DFT results

crystal	symmetry	functional	formation energy per atom [eV/atom]
Co₃P₂O₈	Cmce	DFT (PBEsol)	-1.6